Calculated properties

MgLiCsO2 in C2/m / r2SCAN meta-GGA / average volume per atom: 15 Å³ per atom